ZrHf2CN2 [P-3m1] was studied in PBEsol, where its density of electronic states g(E) within roughly 0.2 eV on either side of the Fermi level equals 0.271 states/eV per atom.
AlInNSb [P3m1] was studied in PET-OMat-S (machine-learned potential), where its cell volume per atom equals 22.2 Å³ per atom.
Pd3Cu [Pm-3m] was studied in PBE, where its cell volume per atom equals 14.5 Å³ per atom.
The (11-20) surface plane of NiCoSi4 [R-3m] (t_film = 3.8 Å) was studied in vdW-DF-C09 (remark: doubtful: it includes the strain energy of another functional's geometry), where its surface energy equals 1.92 J m-2.
Within LDA, SnPdAg2 [Pmmn] is found to have a density of electronic states g(E) within roughly 0.2 eV on either side of the Fermi level of 0.331 states/eV per atom.
Within PET-OMAD-S (machine-learned potential), a neutral Mg vacancy defect (Vac_Mg) in C15 Zn2Mg (supercell of 24 atoms, under magnesium-rich conditions) is found to have a defect formation enthalpy ΔHf of 1.06 eV.
Within PBEsol, a neutral Cu interstitial in Al3NP2 [C222] (24-atom cell, from the pure elements) is found to have a defect formation enthalpy ΔHf of 0.61 eV.
Within PET-OMat-S (machine-learned potential), the (1 1 1) surface plane of beta-cobalt (t_film = 22.1 Å) is found to have a surface energy of 2.06 J m-2. Measurements on Co (Fm-3m) find a mean surface energy of 2.282 J/m² (high temperature, near melting point).
Within WC, the (0 1 0) surface plane of NbLaBa2O6 [C2/m] (t_film = 12.1 Å) is found to have an EA of 1.77 eV.
Within PBEsol, a neutral Cs vacancy defect (Vac_Cs) (site 2 of 2) in Cs3HF2 [Immm] (30-atom simulation cell) is found to have a net μ_spin per cell of 0.999 μB and a largest local spin magnetic moment μ_spin of 0.082 μB.
A neutral O vacancy defect (Vac_O) in α-cristobalite silica (supercell of 24 atoms, under silicon-rich conditions) was studied in PBEsol, where its defect formation enthalpy ΔHf equals 0.86 eV.
InAlSc2Si4O14 [C2] was studied in PBE, where its electron effective mass m* equals 0.87 m_0.
Within PBE, Ga substituting for Si (site 2 of 3) in Ge3Si3N8 [Pm] (1 in 6) (remark: doubtful) is found to have a net μ_spin per cell of 0.000 μB and a largest local spin magnetic moment μ_spin of 0.000 μB.
HfPtSi2 [Pmn21] was studied in AM05, where its density of electronic states g(E) within roughly 0.2 eV on either side of the Fermi level equals 0.300 states/eV per atom.
Within AM05, D019 Co3W [P63/mmc] (remark: doubtful: the average over energy may be far from the value at the Fermi level itself, and can even change the other way) is found to have a density of electronic states g(E) within roughly 0.4 eV on either side of the Fermi level of 0.930 states/eV per atom.
Within SevenNet-l3i5 (machine-learned potential), a neutral C vacancy defect (Vac_C) (site 2 of 3) in WHf4C5 [R-3m] (30-atom supercell, elemental reference states) is found to have a defect formation enthalpy ΔHf of 1.54 eV.